tetragonal PbTiO3(001) thin film (space group P4mm) with rhodium (001) top and bottom electrodes shorted together, thickness 16 cation planes, TiO2 at the lower interface and PbO at the upper, fcc Rh at the film's in-plane lattice constant, abrupt interfaces, one domain, P↑ pointing at the top interface, planes counted from the bottom, the interface P points away from by r2SCAN+rVV10 (remark: not checked against measurements) -> average Bader charge of the cations in cation plane 13 2.29 e, average Bader charge of the cations in cation plane 14 1.43 e, average Bader charge of the cations in cation plane 15 2.28 e, average Bader charge of the cations in cation plane 16 1.06 e